Calculated properties

At the ωB97M-V//PBE0-D3(BJ) level, the gas-phase reaction Sc(NiPr2)3 → ScH(NiPr2)2 + iPrN=CMe2 (remark: not checked against measurements) shows a ΔH_298K for the reaction of 172.5 kJ mol⁻¹, a ΔG$_{rxn}$ at 298 K and 1 bar of 105 kJ mol⁻¹, a ΔG$_{rxn}$ at 500 K and 1 bar of 58 kJ mol⁻¹ and a ΔG$_{rxn}$ at 700 K and 1 bar of 12 kJ mol⁻¹.
According to r²SCAN ΔSCF on r²SCAN+rVV10 geometries, a surface W atom (bonded to 10 W, and to 3 C of the adsorbate; 0.1 Å above the adsorbate-free surface's top heavy atom) beside reacted PhSH (split into C6H5S (on W) and H (on W)) on clean W(110) (coverage 0.88 per nm²) (remark: its lab check passed, but had no case like this; other products may be lower) has a W 4f7/2 binding energy (referenced to the Fermi level, calibrated to one measured line) of 31.27 eV, a W 4f7/2 binding energy shift relative to the substrate peak of -0.12 eV, an initial-state component of the W 4f7/2 binding energy shift with respect to the substrate line of -0.02 eV and a W 4f7/2 core-level shift from the substrate line (final-state part only) of -0.10 eV.
According to B2GP-PLYP-D3(BJ)//ωB97X-D3(BJ), the gas-phase dissociation AuMe(NH3) → Au(NH3) + CH3 (remark: not checked against measurements) has a BDE at 0 K of 3.36 eV.
At the optB88-vdW//rev-vdW-DF2 level, the surface reaction CCHCHC(ads) + O(ads) → CCHCC(ads) + OH(ads) on Mo(110) (remark: not checked against measurements) shows a Δ$_r$E for separately adsorbed species of 1.17 eV.
At the r²SCAN+rVV10 level, a free-standing (100) film of 8 cation layers cut from tetragonal (P42/nmc) HfO2 (indexed on a 3.6 × 3.6 × 5.2 Å cell, with 4 H2O taken up on each face per 37 Å² cell) (remark: not checked against measurements; it may have no barrier to the lower form; some molecules are loosely bound and turn easily; sensitive to the arrangement of H; only metastable) shows a mean bond length of oxygen with 3 cation neighbours on the face of lower vacuum level E$_{vac}$ of 2.10 Å, an average net charge from Bader partitioning for oxygen bonded to 3 cations at the surface with the lower vacuum energy level of -1.31 e, an average cation–OH bond length for OH coordinated to 1 cation on the lower-vacuum-level face of 2.09 Å, an average OH Bader charge on the termination with the lower vacuum level (species bound to 1 cation) of -0.70 e, an average bond length d of OH with 2 cation neighbors on the lower-vacuum-level side of 2.21 Å and a mean Bader charge on OH coordinated to 2 cations on the lower-vacuum-level side of -0.70 e.
According to B2GP-PLYP-D3(BJ)//ωB97X-D3(BJ), the gas-phase dissociative electron attachment e⁻ + MoCpH(CO)3 → MoH(CO)3 + Cp⁻ (remark: not checked against measurements) has a thermochemical threshold E$_{th}$(0 K) of 3.52 eV.
At the HISS level, a single N-for-O substitution in an amorphous oxide with cation composition In:Ga:Zn = 5:1:6 (at an O site originally bonded to Zn at 2.02 Å, Zn at 2.03 Å, In at 2.17 Å, In at 2.19 Å, Fermi level at the conduction band minimum, against ½N2 and ½O2) (remark: a learned potential made the glass; not checked against measurements, and a related check on crystals missed; one site in one model) shows an E$_{form}$, charge state +1 of 5.73 eV and an E$_{form}$, charge state -1 of 4.20 eV.
At the r²SCAN with HSE06 band edges level, a Fe-for-Al substitution in monoclinic Al$_7$InN$_8$ [Cm] (an ordered alloy, on the 2a site with 4 N neighbours at a mean 1.91 Å) (remark: less sure for a partly filled d or f shell; a charge may not be stable; the host's gap may be too narrow; this method missed its lab check) shows a (+1/+2) level relative to the valence band maximum of 0.10 eV and a (+1/+2) level's depth below the conduction band minimum of 4.43 eV.
At the PBE0-D3(BJ)/SMD//B3LYP-D4 level, Si(OH)$_3$(NHBH$_2$) + HF → BH$_2$(NH$_2$) + SiF(OH)$_3$ (in water) (undissociated molecules at 1 mol/L in pure water, no explicit solvent) (remark: ωB97M-V favors borates' fluorination far too much, to judge by measurements; the continuum hydrates HF too weakly) shows a reaction Gibbs energy Δ$_r$G at 25 °C of -88.5 kJ mol⁻¹.
According to harmonic transition-state theory on optB88-vdW//rev-vdW-DF2, CH$_3$CHC(O)CHCCHCHCH(ads) → CH$_3$CHC(O)CHCCHCHC(ads) + H(ads) on the Ru(0001) surface (remark: the same calculation in rev-vdW-DF2 missed its lab check on barriers) has a log10 k$_{fwd}$ (s⁻¹) at 200 °C of 10.8, a log10 k$_{fwd}$ (s⁻¹) at 300 °C of 11.2, a log10 k$_{fwd}$ (s⁻¹) at 400 °C of 11.6 and a log10 k$_b$ (s⁻¹ per site, unit coverages) at 300 °C of 8.0.
At the transition-state theory on HSE06-D3(BJ)//r²SCAN+rVV10 level, the reaction SiMe3(NMe2) → SiMe3* + NMe2* (SiMe3(NMe2) = (dimethylamino)trimethylsilane) on OH-terminated wurtzite ZnO(0001) with a bridging hydroxyl density of 5.6 nm⁻² (1.08 nm² cell, gas at 10 Pa) (remark: r2SCAN+rVV10 missed its lab check on sticking probabilities; includes a rearrangement of the surface; the polar slab has an unscreened field; the saddle may be that of another motion) shows an Arrhenius activation energy for reaction from the adsorbed state (250 °C) of 0.51 eV, a log10 of the first-order rate constant for reaction of the adsorbed species, in s⁻¹, at 250 °C of 6.7 and a log₁₀ of the forward reaction rate per surface site (s⁻¹) at 250 °C, back reaction ignored of -0.1.
According to r²SCAN+rVV10, the reaction Br(g) → Br(surface) on (010) face of orthorhombic NiSi (Pnma, b shortest), initially bare, with bromine adsorbed at an areal density of 14.2 atoms nm⁻² (1.13 nm² cell) (remark: not checked against measurements; a rebuilt layer, which a real surface needn't reach; the starting surface has a lower form) has an average ΔE of reaction over the coverage range from zero to the present coverage of -2.60 eV.
At the ωB97X-D3(BJ) level, the gas-phase TS for protolytic formation of SiH$_2$IN(CH$_3$)$_2$ from SiH$_3$N(CH$_3$)$_2$ and HI with release of H$_2$ (singlet path) shows a breaking silicon–hydrogen bond distance of 1.78 Å, a Mayer bond order of the scissile silicon–hydrogen bond of 0.33, a breaking hydrogen–iodine bond distance of 2.18 Å, a Mayer bond order of the scissile hydrogen–iodine bond of 0.22, a bond-forming Si···I distance of 2.96 Å and a Mayer bond order of the forming Si-I bond of 0.52.
According to r²SCAN, hexagonal aluminum nitride (AlN) [P6$_3$mc] (wurtzite structure, in shear on (10-10) along [0001], other stresses relaxed) has an interatomic distance of the most elongated Al-N neighbor pair at 17.5% applied shear strain of 1.959 Å, an interatomic distance of the most elongated Al-N neighbor pair at 21% applied shear strain of 1.982 Å and an interatomic distance of the most elongated Al-N neighbor pair at 24.5% applied shear strain of 2.007 Å.
At the r²SCAN+rVV10 on r²SCAN geometries level, interstitial Cu in amorphous Si$_2$N$_2$O (charge +2, Fermi level at mid-gap, mean over cells' lowest sites) (remark: not checked against measurements; a learned potential made the glass; the guest binds to a flaw of the glass in some cells; the glass settled further in some cells) shows an incorporation energy with respect to bulk Cu of 3.97 eV and a solution energy relative to a free Cu atom of -0.16 eV.
According to r²SCAN, a free-standing [001] nanowire (d = 0.63 nm) of tetragonal molybdenum disilicide (MoSi$_2$) [I4/mmm] (18 atoms per repeat, as Mo6Si12) has a bond deficit of the ideal cut normalised to the bulk bond count (r$_{cut}$ = 3.13 Å) of 33 % and a proportion of under-coordinated atoms in the unrelaxed, as-cut geometry of 100 %.